Calculated properties

formula; case; method; remark; result
bare TiN(100) slab; "bis(ethylcyclopentadienyl)ruthenium adsorbed on a full inhibitor layer of bis(dimethylamino)dimethylsilane (bound by SiMe2(NMe2)2 → SiC4H12N* + C2H6N*; 1.1 per nm²), less one molecule per cell,, at a gas pressure of 10 Pa, in a 1.78 nm² simulation cell"; transition-state theory on r²SCAN+rVV10; "not checked against measurements; with estimated vibrations"; log10 of the equilibrium fractional coverage of the molecular (non-dissociated) precursor state at 250 °C, ignoring its reactions -4.3
Cu2O(100) with 5.6 bridging OH per nm² (a model of copper's native oxide), carrying the product of O-H* + MoCl5 → O-MoCl4* + HCl; H2 adsorbed, at a gas pressure of 10 Pa, in a 1.43 nm² simulation cell; transition-state theory on HSE06-D3(BJ)//r²SCAN+rVV10; "not checked against measurements; its electronic state is in doubt"; log10 of the equilibrium fractional coverage of the molecular (non-dissociated) precursor state at 250 °C, ignoring its reactions -9.0
a-SiO2 with a surface OH coverage of 4.1 per nm²; "AlCl3 adsorbed on a full inhibitor layer of (dimethylamino)trimethylsilane (bound by SiMe3(NMe2) + H* → SiC3H9* + C2H7N; 2.8 per nm²), at a gas pressure of 10 Pa, in a 1.45 nm² simulation cell"; transition-state theory on rev-vdW-DF2//r²SCAN+rVV10; "not checked against measurements; one patch of a glass that a learned potential made; the slab has a lower form; with estimated vibrations"; log10 of the equilibrium fractional coverage of the molecular (non-dissociated) precursor state at 250 °C, ignoring its reactions -6.7
bare Ru(0001); "tetrakis(dimethylamido)hafnium adsorbed on a full inhibitor layer of acetylacetone (enol) (bound by Hacac → C5H7O2* + ½ H2; 2.5 per nm²), less one molecule per cell,, 1.57 nm² cell, gas at 10 Pa"; transition-state theory on r²SCAN+rVV10; "not checked against measurements; with estimated vibrations"; log10 of the equilibrium fractional coverage of the molecular (non-dissociated) precursor state at 250 °C, ignoring its reactions -6.0
a-Al2O3 with a surface OH coverage of 7.2 per nm²; benzenethiol adsorbed, at a gas pressure of 10 Pa, in a 1.11 nm² simulation cell; transition-state theory on optB88-vdW//r²SCAN+rVV10; "not checked against measurements; one patch of a glass that a learned potential made; the slab has a lower form"; log10 of the equilibrium fractional coverage of the molecular (non-dissociated) precursor state at 250 °C, ignoring its reactions -3.0
pristine Cu(111); "tetrakis(ethylmethylamido)hafnium adsorbed on a full inhibitor layer of pyridine (bound by pyridine → C5H4N* + ½ H2; 4.7 per nm²), less one molecule per cell,, at a gas pressure of 10 Pa, in a 1.48 nm² simulation cell"; transition-state theory on rev-vdW-DF2//r²SCAN+rVV10; "not checked against measurements; with estimated vibrations"; log10 of the equilibrium fractional coverage of the molecular (non-dissociated) precursor state at 250 °C, ignoring its reactions -8.9
amorphous Si3N4, surface groups: 4.3 NH2/nm² + 4.3 NH/nm²; butyl(dimethylamino)dimethylsilane adsorbed, at a gas pressure of 10 Pa, in a 2.33 nm² simulation cell; transition-state theory on r²SCAN+rVV10; "not checked against measurements; one patch of a glass that a learned potential made; the slab has a lower form"; log10 of the equilibrium fractional coverage of the molecular (non-dissociated) precursor state at 250 °C, ignoring its reactions -7.7
AlN(0001) with θ(NH2) = 0.75 and θ(NH3) = 0.25 per top-layer Al atom; HfCl4 adsorbed, at a gas pressure of 10 Pa, in a 1.00 nm² simulation cell; transition-state theory on rev-vdW-DF2//r²SCAN+rVV10; "not checked against measurements; the polar slab has an unscreened field"; log10 of the equilibrium fractional coverage of the molecular (non-dissociated) precursor state at 250 °C, ignoring its reactions -3.1
wurtzite CoO(0001) with 5.7 bridging OH per nm² (a model of cobalt's native oxide); "tricarbonyl(trimethylenemethane)ruthenium adsorbed on a full inhibitor layer of acetylacetone (enol) (bound by Hacac + OH* → C5H7O2* + H2O; 2.8 per nm²), 1.40 nm² cell, gas at 10 Pa"; transition-state theory on rev-vdW-DF2//r²SCAN+rVV10; "not checked against measurements; this method nearly closes the oxide's gap; with estimated vibrations"; log10 of the equilibrium fractional coverage of the molecular (non-dissociated) precursor state at 250 °C, ignoring its reactions -9.5
pristine W(110); "MoF6 adsorbed on a full inhibitor layer of aniline (bound by aniline → C6H6N* + ½ H2; 2.0 per nm²), at a gas pressure of 10 Pa, in a 1.48 nm² simulation cell"; transition-state theory on rev-vdW-DF2//r²SCAN+rVV10; "not checked against measurements; with estimated vibrations"; log10 of the equilibrium fractional coverage of the molecular (non-dissociated) precursor state at 400 °C, ignoring its reactions 0.0
m-ZrO2(-111) hydroxylated with 4.5 bridging OH nm⁻²; "MoO2Cl2 adsorbed on a full inhibitor layer of (dimethylamino)trimethylsilane (bound by SiMe3(NMe2) + H* → SiC3H9* + C2H7N; 3.0 per nm²), at a gas pressure of 10 Pa, in a 1.33 nm² simulation cell"; transition-state theory on optB88-vdW//r²SCAN+rVV10; "not checked against measurements; with estimated vibrations"; log10 of the equilibrium fractional coverage of the molecular (non-dissociated) precursor state at 400 °C, ignoring its reactions -10.5
bare C54-TiSi2(001) slab; "tetrakis(dimethylamido)hafnium adsorbed on a full inhibitor layer of butanal (bound by butanal → C4H7O* + H*; 3.8 per nm²), at a gas pressure of 10 Pa, in a 1.57 nm² simulation cell"; transition-state theory on rev-vdW-DF2//r²SCAN+rVV10; "not checked against measurements; the inhibitors move aside, over an unknown barrier; the slab has a lower form; with estimated vibrations"; log10 of the equilibrium fractional coverage of the molecular (non-dissociated) precursor state at 250 °C, ignoring its reactions -7.6
a-HfO2 with a surface OH coverage of 6.7 per nm²; SnCl4 adsorbed, at a gas pressure of 10 Pa, in a 1.19 nm² simulation cell; transition-state theory on ωB97M-V//r²SCAN+rVV10; "not checked against measurements; one patch of a glass that a learned potential made"; log10 of the equilibrium fractional coverage of the molecular (non-dissociated) precursor state at 250 °C, ignoring its reactions 0.0
native oxide of molybdenum, modeled as amorphous MoO3 with 4.1 OH per nm²; "tricarbonyl(trimethylenemethane)ruthenium adsorbed on a full inhibitor layer of acetic acid (bound by AcOH + OH* → C2H3O2* + H2O; 4.1 per nm²), at a gas pressure of 10 Pa, in a 1.46 nm² simulation cell"; transition-state theory on optB88-vdW//r²SCAN+rVV10; "not checked against measurements; a structure isn't fully relaxed; one patch of a glass that a learned potential made; the reference layer relaxed to a lower form; with estimated vibrations"; log10 of the equilibrium fractional coverage of the molecular (non-dissociated) precursor state at 250 °C, ignoring its reactions -7.3
amorphous Ta2O5 with 4.7 OH per nm²; "H2O adsorbed on a full inhibitor layer of aniline (bound by aniline + OH* → C6H6N* + H2O; 3.9 per nm²), 1.27 nm² cell, gas at 10 Pa"; transition-state theory on rev-vdW-DF2//r²SCAN+rVV10; "r2SCAN+rVV10 missed its lab check on layers' densities and losses; one patch of a glass that a learned potential made; the slab has a lower form"; log10 of the equilibrium fractional coverage of the molecular (non-dissociated) precursor state at 250 °C, ignoring its reactions -4.8
amorphous TiO2 with 4.1 OH per nm², carrying the product of O-H* + MoF6 → O-MoF5* + HF (with that O pulled off the surface in the product's settled form); H2 adsorbed, at a gas pressure of 10 Pa, in a 1.46 nm² simulation cell; transition-state theory on HSE06-D3(BJ)//r²SCAN+rVV10; "not checked against measurements; one patch of a glass that a learned potential made; the precursor's own reaction is doubtful; the reference surface relaxed to a lower form"; log10 of the equilibrium fractional coverage of the molecular (non-dissociated) precursor state at 250 °C, ignoring its reactions -6.8